{"compound": "Mg5La4Y", "space_group": "P4/mmm", "method": "BLYP", "remark": "doubtful: it includes the strain energy of another functional's geometry", "formation energy [eV per atom]": -0.11}
{"compound": "HfS2Te4Zr2", "space_group": "Cm, no. 8", "method": "rVV10", "formation energy [eV per atom]": -1.10}